DFT results

HSE06 gives Na3Ba2SrAsSb2 in Amm2 an average distance d$_{avg}$ from Sr to the 11 nearest atoms of 3.650 Å.